Simulation summary

formula	symmetry	theory	result
LaAg₃S₃	R3̄, no. 148	r2SCAN	Ag RMS displacement per axis at 298 K 0.155 angstrom; La RMS displacement per axis at 298 K 0.095 angstrom; S RMS displacement per axis at 298 K 0.110 angstrom
CaAg₂MgF₆	P2₁/c, no. 14	r2SCAN	Ag RMS displacement per axis at 298 K 0.132 angstrom; Ca RMS displacement per axis at 298 K 0.096 angstrom; Mg RMS displacement per axis at 298 K 0.090 angstrom; F RMS displacement per axis at 298 K 0.138 angstrom
BaLa₂ZnS₅	I4/mcm, no. 140	r2SCAN	Ba RMS displacement per axis at 298 K 0.113 angstrom; La RMS displacement per axis at 298 K 0.087 angstrom; Zn RMS displacement per axis at 298 K 0.096 angstrom; S RMS displacement per axis at 298 K 0.104 angstrom
MgZrRhAl	F-43m	r2SCAN	Mg RMS displacement per axis at 298 K 0.089 angstrom; Zr RMS displacement per axis at 298 K 0.068 angstrom; Rh RMS displacement per axis at 298 K 0.074 angstrom; Al RMS displacement per axis at 298 K 0.079 angstrom
pre-perovskite lead titanate	-	r2SCAN	Pb RMS displacement per axis at 298 K 0.104 angstrom; Ti RMS displacement per axis at 298 K 0.069 angstrom; O RMS displacement per axis at 298 K 0.093 angstrom
AgFe₂GaTe₄	I4̄2m, no. 121	r²SCAN+rVV10	Ag RMS displacement per axis at 298 K 0.159 angstrom; Fe RMS displacement per axis at 298 K 0.129 angstrom; Ga RMS displacement per axis at 298 K 0.125 angstrom; Te RMS displacement per axis at 298 K 0.123 angstrom
Mg₂CdZn₂Te₅	I4̄m2, no. 119	r²SCAN+rVV10	Mg RMS displacement per axis at 298 K 0.136 angstrom; Cd RMS displacement per axis at 298 K 0.141 angstrom; Zn RMS displacement per axis at 298 K 0.134 angstrom; Te RMS displacement per axis at 298 K 0.119 angstrom
CdSiSb2	I-42d	r²SCAN+rVV10	Cd RMS displacement per axis at 298 K 0.141 angstrom; Si RMS displacement per axis at 298 K 0.107 angstrom; Sb RMS displacement per axis at 298 K 0.113 angstrom
bixbyite In2O3	Ia-3	r2SCAN	In RMS displacement per axis at 298 K 0.064 angstrom; O RMS displacement per axis at 298 K 0.074 angstrom
perovskite LaErO₃	-	r2SCAN	La RMS displacement per axis at 298 K 0.080 angstrom; Er RMS displacement per axis at 298 K 0.064 angstrom; O RMS displacement per axis at 298 K 0.098 angstrom
BaMg₅Bi₄	P3̄m1, no. 164	r²SCAN+rVV10	Ba RMS displacement per axis at 298 K 0.113 angstrom; Mg RMS displacement per axis at 298 K 0.137 angstrom; Bi RMS displacement per axis at 298 K 0.116 angstrom
MgTa₂O₆ (magnesium tantalate)	Pmn2₁, no. 31	r2SCAN	Mg RMS displacement per axis at 298 K 0.084 angstrom; Ta RMS displacement per axis at 298 K 0.060 angstrom; O RMS displacement per axis at 298 K 0.076 angstrom
La₆Al₂GeS₁₄	P3, no. 143	r2SCAN	La RMS displacement per axis at 298 K 0.092 angstrom; Al RMS displacement per axis at 298 K 0.094 angstrom; Ge RMS displacement per axis at 298 K 0.088 angstrom; S RMS displacement per axis at 298 K 0.096 angstrom
wurtzite-stannite Cu₂HgSiSe₄	-	r2SCAN	Cu RMS displacement per axis at 298 K 0.136 angstrom; Hg RMS displacement per axis at 298 K 0.155 angstrom; Si RMS displacement per axis at 298 K 0.095 angstrom; Se RMS displacement per axis at 298 K 0.105 angstrom
BaV(SO₄)₂	R3̄, no. 148	r²SCAN+U	Ba RMS displacement per axis at 298 K 0.095 angstrom; V RMS displacement per axis at 298 K 0.077 angstrom; S RMS displacement per axis at 298 K 0.077 angstrom; O RMS displacement per axis at 298 K 0.103 angstrom
Y₂NBr₂Cl	C2/m, no. 12	r²SCAN+rVV10	Y RMS displacement per axis at 298 K 0.090 angstrom; N RMS displacement per axis at 298 K 0.093 angstrom; Br RMS displacement per axis at 298 K 0.106 angstrom; Cl RMS displacement per axis at 298 K 0.105 angstrom